Simulation summary

crystal, symmetry, system, method, result
C6H3FeN2O5, No. 15, -, r²SCAN+rVV10, "electrons per atom (filled shells, N 2p) 3.5; band centre from the valence band top (filled shells, N 2p) -6.20 eV; electrons per atom (filled shells, H 1s) 0.6; band centre from the valence band top (filled shells, H 1s) -6.45 eV"
MgInGa, No. 38, -, DFT (r2SCAN), volume 21.0 Å³ per atom
LaSbTe, Pnma, -, r²SCAN+rVV10, "band centre from the Fermi level (filled shells, Sb 5p) -2.50 eV; electrons per atom (filled shells, Te 5s) 1.6; band centre from the Fermi level (filled shells, Te 5s) -10.49 eV; electrons per atom (filled shells, Te 5p) 4.5; band centre from the Fermi level (filled shells, Te 5p) -2.15 eV"
Sn2WF8, C2/m, -, r²SCAN+U+rVV10, magnetisation 0.13 T
BaMgPF, No. 129, -, r²SCAN shifted to the HSE06 gap, refractive index at 589 nm (across c) 2.52; refractive index at 589 nm (along c) 2.43
Ag7Zn2InSb2, No. 65, recoil-free γ-ray resonance absorption by antimony-121, DFT (r2SCAN), isomer shift against InSb (Sb) -1.00 mm/s; quadrupole coupling (Sb) 1.28 mm/s; field gradient Vzz (Sb) -2.92 ×10²¹ V/m²; field gradient's asymmetry (Sb) 0.01
LaZr8, No. 139, -, DFT (r2SCAN), plasma frequency 3.76 eV; rms Fermi velocity 3.02 ×10⁵ m/s; resistivity times mean free path 11.6 ×10⁻¹⁶ Ω m²; lowest plasma frequency 3.60 eV; highest plasma frequency 4.06 eV; resistivity times mean free path along best axis 10.1 ×10⁻¹⁶ Ω m²
BaV(PO4)2, No. 2, -, r²SCAN+U, elastic constant (C44) 40.6 GPa; elastic constant (C55) 31.7 GPa; elastic constant (C66) 56.6 GPa; elastic constant (C14) -8.7 GPa; elastic constant (C15) 0.2 GPa; elastic constant (C16) 1.7 GPa
BaHf4Se8, No. 166, -, r²SCAN+rVV10, permittivity at 633 nm (ε1) 8.0; permittivity at 633 nm (ε2) 0.35
Mo3PdPtN, No. 198, -, DFT (r2SCAN), "electrons per atom (filled shells, N 2p) 4.0; band centre from the Fermi level (filled shells, N 2p) -6.10 eV"
Y3InS6, Cmc21, -, DFT (r2SCAN), "electrons per atom (filled shells, Y 4d) 1.7; electrons per atom (filled shells, In 5s) 0.9; band centre from the valence band top (filled shells, In 5s) -6.38 eV; electrons per atom (filled shells, In 5p) 1.5; electrons per atom (filled shells, S 3p) 4.8; band centre from the valence band top (filled shells, S 3p) -1.98 eV"
TiVCo2, P4/mmm, -, DFT (r2SCAN), resistivity times mean free path along worst axis 12.5 ×10⁻¹⁶ Ω m²; spin polarisation of current 40 %
Cm4NiRh3, No. 25, -, DFT (r2SCAN), field gradient Vzz (Ni) 3.47 ×10²¹ V/m²; field gradient's asymmetry (Ni) 0.12; quadrupole coupling size (Ni) 13.6 MHz; highest NQR line (Ni) 6.81 MHz
SnGe2S6, No. 15, -, r²SCAN+rVV10, formation energy -0.37 eV per atom
TiPdGe, No. 62, -, DFT (r2SCAN), reflectance (450 nm) 52 %; reflectance (550 nm) 53 %; reflectance (633 nm) 56 %; reflectance (650 nm) 56 %
K2UTeO7, No. 14, -, r²SCAN shifted to the HSE06 gap, refractive index at 589 nm (nearly perpendicular to the ab plane) 1.83; refractive index at 589 nm (along b) 1.86; refractive index at 589 nm (at 10° from a) 1.87
C18H14ClNO4, P-1, -, r²SCAN+rVV10 shifted to the HSE06 gap, refractive index at long wavelengths 1.76; electronic permittivity 3.10; refractive index at 589 nm 1.80; birefringence at long wavelengths 0.222; birefringence at 589 nm 0.247; Abbe number 26
YFeRuSi2, No. 119, -, DFT (r2SCAN), log moment slope with log volume 1.14; hydrostatic bulk modulus 148 GPa
La3RhIr2Sn3, No. 189, -, DFT (r2SCAN), unscreened plasma energy of free electrons 2.80 eV; least unscreened plasma energy over polarisations 2.61 eV; lowest plasmon 13.56 eV; sunlight absorbed by an opaque piece 48 %; daylight through a 10 nm film 24 %; width of hyperbolic range 0.00 eV
Hf2ZrNi2Pd2P4, No. 6, -, DFT (r2SCAN), sunlight absorbed by an opaque piece 49 %; daylight through a 10 nm film 23 %; width of hyperbolic range 0.00 eV; mean interband ε2 from 800 to 2500 nm 24
SrNi2Ga3, No. 63, -, DFT (r2SCAN), colour CIELAB (L*) 76; colour CIELAB (a*) -1; colour CIELAB (b*) 4; colour CIELAB (C*) 4
ScZr3Co2, No. 26, -, DFT (r2SCAN), states at the Fermi level per eV per atom of its element (Sc 3d) 0.86; states at the Fermi level per eV per atom of its element (Zr 4d) 0.93; states at the Fermi level per eV per atom of its element (Co 3d) 0.48
NbCo5Al4, No. 123, -, DFT (r2SCAN), bulk modulus 166 GPa
CdGeN2, I-42d, -, DFT (r2SCAN), r2SCAN gap without the coupling 1.23 eV